First-principles data

crystal  space group  case  method  remark  result
Ga2AsP  Pmc2_1, no. 26  -  DFT-r2SCAN  -  G_VRH 51.95 GPa; polycrystalline Young's modulus (Hill) 128.0 GPa; VRH Poisson's ratio 0.232; H_V (empirical estimate) 7.844 GPa; longitudinal wave velocity of the polycrystalline aggregate 5.600 km s⁻¹
SnAuSr2  Amm2, no. 38  in the Sr2AuAl lattice  MACE-MPA-0 (machine-learned potential)  -  G_VRH 14.01 GPa; polycrystalline Young's modulus (Hill) 37.60 GPa; VRH Poisson's ratio 0.342; longitudinal wave velocity of the polycrystalline aggregate 3.022 km s⁻¹; aggregate shear-wave velocity V_S 1.480 km s⁻¹; Debye characteristic temperature from elastic data 156.1 K
Hf4Ba5Se13  I4/mmm, no. 139  -  MACE-MPA-0 (machine-learned potential)  -  G_VRH 24.31 GPa; polycrystalline Young's modulus (Hill) 63.00 GPa; stiffness matrix element C11 99.39 GPa; stiffness matrix element C12 26.83 GPa; stiffness matrix element C13 29.80 GPa; stiffness matrix element C33 91.15 GPa
RbCrTeO6  P312  -  DFT-PBEsol  -  G_VRH 23.35 GPa; polycrystalline Young's modulus (Hill) 61.36 GPa; stiffness matrix element C11 163.9 GPa; stiffness matrix element C12 92.23 GPa; stiffness matrix element C13 18.82 GPa; stiffness matrix element C33 44.53 GPa
BiZnBaH  P3m1, no. 156  in the SrZnBiH lattice  PET-OMat-S (machine-learned potential)  -  G_VRH 30.91 GPa; polycrystalline Young's modulus (Hill) 77.61 GPa; stiffness matrix element C11 113.0 GPa; stiffness matrix element C12 36.32 GPa; stiffness matrix element C13 33.34 GPa; stiffness matrix element C33 63.36 GPa
Al4Ni2MoTi  Pmm2, no. 25  -  PET-OMat-S (machine-learned potential)  -  G_VRH 44.91 GPa; polycrystalline Young's modulus (Hill) 121.9 GPa; VRH Poisson's ratio 0.357; longitudinal wave velocity of the polycrystalline aggregate 6.091 km s⁻¹; aggregate shear-wave velocity V_S 2.872 km s⁻¹; Debye characteristic temperature from elastic data 398.6 K
Cs3SO4F  P-43m  -  SevenNet-l3i5 (machine-learned potential)  -  G_VRH 11.50 GPa; polycrystalline Young's modulus (Hill) 29.69 GPa; stiffness matrix element C11 37.91 GPa; stiffness matrix element C12 16.54 GPa; stiffness matrix element C44 12.07 GPa; VRH Poisson's ratio 0.291
Al8N3As4Sb  P3m1, no. 156  -  MACE-MPA-0 (machine-learned potential)  doubtful: it relaxed to a cell whose proportions differ from the given one's by over 8%  G_VRH 28.51 GPa; polycrystalline Young's modulus (Hill) 76.95 GPa; stiffness matrix element C11 105.3 GPa; stiffness matrix element C12 66.81 GPa; stiffness matrix element C13 66.83 GPa; stiffness matrix element C33 174.4 GPa
Sc2Ag  I4/mmm  -  MACE-MPA-0 (machine-learned potential)  -  G_VRH 26.62 GPa; polycrystalline Young's modulus (Hill) 68.68 GPa; stiffness matrix element C11 82.35 GPa; stiffness matrix element C12 32.49 GPa; stiffness matrix element C13 47.65 GPa; stiffness matrix element C33 69.87 GPa
AlLiS2  I-42d, no. 122  -  PET-OMAD-S (machine-learned potential)  -  G_VRH 21.44 GPa; polycrystalline Young's modulus (Hill) 55.64 GPa; stiffness matrix element C11 65.95 GPa; stiffness matrix element C12 29.20 GPa; stiffness matrix element C13 39.90 GPa; stiffness matrix element C33 64.14 GPa
TaZr2Ge6  C222, no. 21  -  MACE-MPA-0 (machine-learned potential)  -  G_VRH 91.85 GPa; polycrystalline Young's modulus (Hill) 226.6 GPa; VRH Poisson's ratio 0.233; longitudinal wave velocity of the polycrystalline aggregate 5.562 km s⁻¹; aggregate shear-wave velocity V_S 3.281 km s⁻¹; Debye characteristic temperature from elastic data 418.6 K
CoRu5Nb2Ta2  P-1, no. 2  -  PET-OMat-S (machine-learned potential)  -  G_VRH 95.08 GPa; polycrystalline Young's modulus (Hill) 252.2 GPa; maximum phonon frequency at Γ (simulation cell) 257.4 cm⁻¹; total energy minus that of the Cm configuration in which 80% of pairs are unlike -0.002 meV atom⁻¹; VRH Poisson's ratio 0.326; longitudinal wave velocity of the polycrystalline aggregate 5.530 km s⁻¹